Al₈BeO₁₆Zn₃ (P6₃mc) (wavelength: 1064) was studied in crystal optics for second-harmonic generation (r2SCAN's bands, shifted to HSE06's gap), where its Δn(1064 nm) equals 0.006.